Simulation summary

According to MACE-MPA-0 (machine-learned potential), cubic Pu4SeS3 [Pm-3m, cubic] has an enthalpy of formation of -1.81 eV per atom.
According to DFT (r2SCAN), Ti5Ge [Cmmm] has an enthalpy of formation of -0.28 eV per atom.
At the BEEF-vdW level, triclinic Mg2Pt3Pd8 [P-1, triclinic] (remark: doubtful: it includes the strain energy of another functional's geometry) shows an enthalpy of formation of -0.31 eV per atom.
At the WC level, rhombohedral SrNi4O8 [R-3m, rhombohedral] shows an enthalpy of formation of -1.33 eV per atom.
At the DFT-LDA level, Ag2HgO4 [I41/a] (remark: doubtful: it includes the strain energy of another functional's geometry) shows an enthalpy of formation of -0.39 eV per atom.
At the hybrid DFT (HSE06) level, monoclinic Ca2Rh2Zn [C2/c, monoclinic] (remark: doubtful: it includes the strain energy of another functional's geometry) shows an enthalpy of formation of -0.49 eV per atom.
At the LAK level, trigonal BaAlP2O8 [P-3m1, trigonal] (remark: doubtful: it includes the strain energy of another functional's geometry) shows an enthalpy of formation of -2.83 eV per atom.
At the SG4 level, monoclinic V2TaNb2C5 [C2/m, monoclinic] (remark: doubtful: it includes the strain energy of another functional's geometry) shows an enthalpy of formation of -0.56 eV per atom.
At the DFT-LDA level, tetragonal YPtZnAl2 [I4mm, tetragonal] (remark: doubtful: it includes the strain energy of another functional's geometry) shows an enthalpy of formation of -0.77 eV per atom.
At the DFT (r2SCAN) level, monoclinic Cd3Zn2Se3TeS [Cm, monoclinic] shows an enthalpy of formation of -0.73 eV per atom.
According to vdW-DF2, rhombohedral Ca2Mg4Zn [R-3m, rhombohedral] has an enthalpy of formation of -0.12 eV per atom.
At the DFT (r2SCAN) level, orthorhombic ScNiGa2 [Cmcm, orthorhombic] shows an enthalpy of formation of -0.70 eV per atom.